Computed values

r²SCAN gives P substituting for Hf in monoclinic HfO2 (P21/c) (charge -1, C1 symmetry) an average P–O bond length over 3 bonds to the defect P of 1.667 angstrom and a total spin magnetic moment of 0 Bohr magnetons.
transition-state theory on rev-vdW-DF2//r²SCAN+rVV10 predicts that the reaction N-H* + Hf(NMe2)4 → N-Hf(NMe2)3* + HNMe2 (Hf(NMe2)4 = tetrakis(dimethylamido)hafnium) at a full inhibitor layer of butanal (bound by butanal → C4H8O*; 0.9 per nm²) on amorphous Si3N4 with 4.3×10¹⁴ cm⁻² NH2 and 4.3×10¹⁴ cm⁻² NH (1.16 nm² cell, gas at 10 Pa) (remark: not checked against measurements; its edge-sharing tetrahedra may be unusually reactive; one patch of a glass that a learned potential made; the slab has a lower form; with estimated vibrations) has an Arrhenius activation energy at 250 °C, relative to the adsorbed state of 0.24 eV, a log10 of the forward rate constant from the adsorbed state (s⁻¹) at 250 °C of 10.8, a log10 of the reverse rate constant in s⁻¹ at 250 °C of 12.0 and a log10 of the fraction of impinging molecules that react at 250 °C of -5.9.
r²SCAN predicts that an O atom (bonded to 1 In, 1 Ga and 1 Zn at 1.83 to 2.23 Å) in amorphous InGaZnO4 of low density (5.53 g/cm³) (defect-free, quenched sample 3) (remark: such values missed their lab check; a learned potential made the glass) has a ¹⁷O NMR quadrupolar coupling parameter C_Q of -3.38 MHz and an EFG asymmetry parameter η of 0.61.
harmonic transition-state theory on rev-vdW-DF2 gives SiBr3* → SiBr2* + Br* on Mo(110) (remark: this method missed its lab check on barriers; the saddle is mainly another motion than the bond's breaking; further bonds break past the saddle) a 200 °C forward rate constant, log10(k/s⁻¹) of 12.0, a 300 °C forward rate constant, log10(k/s⁻¹) of 12.1, a 400 °C forward rate constant, log10(k/s⁻¹) of 12.1 and a base-10 logarithm of the per-site reverse rate constant in s⁻¹ at 300 °C and unit coverages of -4.4.
RPBE-D3//r²SCAN+rVV10 predicts that BH3 on Si(100)-(2×1) where every dimer carries one OH on one atom and one H on the other, the OH always on the same side of the row (coverage 0.85 per nm², intact) (remark: not checked against measurements) has a binding energy relative to ½ B2H6 (negative = more stable than ½ B2H6) of 0.01 eV.
DD-RSH-CAM predicts that the B interstitial in tetragonal BaTiO3 (P4mm) (remark: the perfect host is probably unstable at 0 K; this charge state isn't settled) has a B–O nearest-neighbour bond length for charge +3 of 1.35 angstrom and a B–O nearest-neighbour bond length for charge +2 of 1.34 angstrom.
r²SCAN+rVV10 predicts that Ta(NMe2)5 adsorbed on α-quartz SiO2(0001) with 9.7 geminal silanols per nm² (coverage 0.70 per nm², intact) (remark: this method missed its lab check) has an adsorption energy E_ads (negative = exothermic) of -0.78 eV.
DFT-LDA predicts that a 3-monolayer-thick MoS2 film stacked AbA/BcB/AbA (sites lettered from the bottom, anions in capitals, doped by two symmetric gates, carriers at 300 K, atoms held fixed, steps are vacuum above minus below, each extrapolated to the plane midway between the outermost atoms) (remark: the same calculation in r2SCAN+rVV10 missed its lab check) has an out-of-plane potential step at hole sheet concentration ps = 3×10¹³ cm⁻² of 0.0 mV, an out-of-plane potential step at hole sheet concentration ps = 1×10¹³ cm⁻² of 0.0 mV, an out-of-plane potential step at hole sheet concentration ps = 0.3×10¹³ cm⁻² of 0.0 mV, a potential step at charge neutrality of 0.0 mV, an electrostatic potential jump at a sheet electron density of 0.3×10¹³ cm⁻² of 0.0 mV and an electrostatic potential jump at a sheet electron density of 1×10¹³ cm⁻² of 0.0 mV.
ωB97M-V//ωB97X-D3(BJ) gives the reaction AlF(OH)(g) → AlF(g) + OH(g) (remark: not checked against measurements) a ΔE_diss(0 K) of 3.08 eV.
harmonic transition-state theory on rev-vdW-DF2 predicts that Ru(C2H5)Cl(CO)3* + H* -> RuCl(CO)3* + C2H6* on Ru (0001) (remark: this method missed its lab check on barriers; a ligand is bound by another atom than usual) has a log10 of the forward rate constant in s⁻¹ at 200 °C, per site at unit coverages of 0.4, a log10 of the forward rate constant in s⁻¹ at 300 °C, per site at unit coverages of 2.7 and a log10 of the forward rate constant in s⁻¹ at 400 °C, per site at unit coverages of 4.3.
r²SCAN ΔSCF on r²SCAN+rVV10 geometries gives a C atom (bonded to 2 H, N and C; one of 2 alike) of intact adsorbed HNEt2 on clean NiSi(010) (Pnma setting, b the shortest axis) (coverage 0.89 per nm²) (remark: not checked against measurements; the thin slab distorts; the surface is metastable, as it has a lower form) a core-level C 1s binding-energy shift (relative to C bonded to 2 H, N and C in gaseous HNEt2, after adding the adsorbate-free surface's work function) of -0.23 eV, an initial-state part of the C 1s shift (relative to C bonded to 2 H, N and C in gaseous HNEt2, after adding the adsorbate-free surface's work function) of 2.00 eV and a final-state (screening) part of the C 1s shift (relative to C bonded to 2 H, N and C in gaseous HNEt2, after adding the adsorbate-free surface's work function) of -2.23 eV.
r²SCAN with spin–orbit coupling + Boltzmann transport with a constant mean free path gives intermetallic Pd3Ga7 (Im-3m) (r2SCAN structure) (remark: not checked against measurements) an orbital magnetoresistance with the field perpendicular to the current (three-axis average, field × mean free path = 100 T nm) of 3.4 %, an orbital magnetoresistance with the field perpendicular to the current (three-axis average, field × mean free path = 1000 T nm) of 64 %, a longitudinal orbital magnetoresistance Δρ/ρ at Bℓ = 100 T nm, averaged over three axes of 2.3 % and a longitudinal orbital magnetoresistance Δρ/ρ at Bℓ = 1000 T nm, averaged over three axes of 36 %.
HSE06 (relaxed in HSE06) gives one added water molecule (whole or as two hydroxyls) in amorphous In-Ga-Zn oxide (In:Ga:Zn = 1:2:1) (at a site beside a void where it rests at charge 0 as two hydroxyls, with O bonded to Ga at 1.83 Å, In at 2.09 Å, and O bonded to In at 2.13 Å, In at 2.28 Å) (remark: a learned potential made the glass; not checked against measurements, and a related check on crystals missed; one site in one model) an E_2OH − E_molecule of -0.64 eV.
a mean-field microkinetic model on rev-vdW-DF2 (worse than guessing on published processes) gives thermal ALD, film: WSi2, starting surface: tetragonal WSi2(112), Si-terminated, pulse sequence: W(CH3)6, SiH3Cl (doses: 10 Pa for 2 s then 100 Pa for 10 s, with 5 s purges) (remark: this model missed its lab check; growth from the precursor alone may be false; the model has no sink for the precursor's carbon, so any that stays limits growth; some by-products' volatility is assumed; saturation is unsure, as dense layers rebuild the surface; self-limited growth, with solid C favoured; the precursor alone deposits more if its residues can form a compound) a net Si GPC at 300 °C of 0.71 atoms/nm² and a net W GPC at 300 °C of 0.36 atoms/nm².
HSE gives In substituting for Al in alpha-Al2O3 (charge +1, spin 1/2, about C1 symmetry, nucleus: Al with 6 O at 1.85 to 1.97 Å, 3.23 Å from the atom with the most spin) (remark: the isotropic part lacks core polarization) an aluminum-27 A-tensor principal value closest to zero of -5.79 MHz, an intermediate-magnitude principal component of A(²⁷Al) of -7.46 MHz and a largest-magnitude principal value of the ²⁷Al hyperfine tensor of -7.74 MHz.
r²SCAN+rVV10 predicts that one Ar atom in hydrogenated amorphous silicon carbon nitride (SiCN:H) with 39 at.% H (model composition Si36N22C28H54) (at one cell's lowest site, centred 2.36 Å from the nearest atom of the undisturbed glass, closest contact Ar to H 2.39 Å, at rest) (remark: the glass is a bond-switching model) has a q_Bader(Ar) of -0.01 e, a maximum atomic displacement of the glass of 0.12 angstrom and a strain energy of the glass network of 0.02 eV.